{"compound": "InCu₃O₂", "space_group": "P2", "system": "(100) facet, 9.1 Å thick film", "method": "GGA-PBE", "surface energy [J/m²]": 0.40}